crystal & symmetry & theory & width of the hyperbolic range of photon energy [eV] & chroma C* & lightness L* & redness a* & yellowness b* & least plasma energy over polarisations [eV] \\
\hline
BiThTe & Cmcm & r2SCAN+rVV10 & 0.70 & 6 & 71 & -1 & -6 & 0.56 \\